formula; symmetry; case; functional; remark; lowest principal value of the elastic dipole (positive if it expands the crystal) (charge +4, Fermi level at the valence band top) [eV]; middle principal value of the elastic dipole (positive if it expands the crystal) (charge +4, Fermi level at the valence band top) [eV]; highest principal value of the elastic dipole (positive if it expands the crystal) (charge +4, Fermi level at the valence band top) [eV]
bixbyite indium oxide; Ia-3; silicon interstitial defect (Si_i), in the lowest-lying minimum on its diffusion path; DFT (PBEsol); not checked against measurements; 24.1; 26.7; 30.9